When an In atom (bonded to 5 O at 2.05 to 2.21 Å) in amorphous In-Ga-Zn oxide (In:Ga:Zn = 1:2:1) (defect-free, quenched sample 4) is calculated with HSE06 on r2SCAN geometries (remark: such values missed their lab check, which had only other elements; a learned potential made the glass), the C_Q (e²qQ/h) of ¹¹⁵In is 349 MHz.